{"compound": "monoclinic silver phosphide Ag3P11", "space_group": "Cm", "method": "r2SCAN meta-GGA", "a-axis lattice thermal conductivity at 300 K (r2SCAN, phonon BTE) [W/m·K]": 2.25, "phonon thermal conductivity along b at 300 K from r²SCAN Boltzmann transport calculations [W/m·K]": 2.01, "lattice thermal conductivity along [001] at 300 K obtained by solving the BTE with r2SCAN force constants [W/m·K]": 1.77, "cutoff MFP giving half of the total lattice thermal conductivity at 300 K by the BTE with the r2SCAN meta-GGA [nm]": 91.0, "mean κ_lat at 300 K with no phonon–isotope scattering (r2SCAN phonon BTE) [W/m·K]": 1.98, "4ph scattering rate Γ_4ph normalised by the total rate for heat-carrying modes at 300 K (BTE with r2SCAN force constants) [%]": 7.7}